NbVO$_{4}$ (space group Cmmm, no. 65) (ε$_{biax}$ = +1% in the (001) plane, all other strains zero) was studied in PET-OMat-S (machine-learned potential), where its total energy per atom referenced to zero strain equals 2.760 meV per atom and its average of the two in-plane principal stresses (tension taken as positive) equals 3.708 GPa.

Within PET-OMat-S (machine-learned potential), SnGeSi (space group Cm, no. 8) (biaxial ε$_{∥}$ = +1.6%, (100) plane) is found to have a total energy per atom referenced to zero strain of 4.166 meV per atom and an average of the two in-plane principal stresses (tension taken as positive) of 1.585 GPa.

Within Stillinger-Weber (force field), HgCd$_{4}$S$_{2}$Te$_{3}$ (space group Cm, no. 8) (biaxial ε$_{∥}$ = -1%, (100) plane) is found to have a total energy per atom referenced to zero strain of 1.639 meV per atom and an average of the two in-plane principal stresses (tension taken as positive) of -0.882 GPa.

NbTaK$_{2}$O$_{6}$ (space group R3m, no. 160) (biaxial ε$_{∥}$ = -1.5%, (0001) plane) was studied in PBE, where its total energy per atom referenced to zero strain equals 5.684 meV per atom and its average of the two in-plane principal stresses (tension taken as positive) equals -4.775 GPa.

fcc Tl ([001], [110] shear strain component = +4.5%) was studied in MACE-MPA-0 (machine-learned potential), where its total energy per atom referenced to zero strain equals 1.552 meV per atom and its τ equals 0.354 GPa.

WZrS3Se (space group P3m1) (-2.4% biaxial strain in the (0001) plane) was studied in GFN1-xTB (tight binding) (remark: doubtful: it relaxed to a cell whose proportions differ from the given one's by over 8%), where its total energy per atom referenced to zero strain equals 13.72 meV per atom and its average of the two in-plane principal stresses (tension taken as positive) equals -4.929 GPa.

Ga$_{2}$In$_{3}$As$_{5}$ (space group I-4m2, no. 119) (biaxial ε$_{∥}$ = -1.5%, (100) plane) was studied in PBE, where its total energy per atom referenced to zero strain equals 4.338 meV per atom and its average of the two in-plane principal stresses (tension taken as positive) equals -1.688 GPa.

gamma-TaNO (biaxial ε$_{∥}$ = +0.8%, (001) plane) was studied in PBEsol, where its total energy per atom referenced to zero strain equals 2.450 meV per atom and its average of the two in-plane principal stresses (tension taken as positive) equals 3.874 GPa.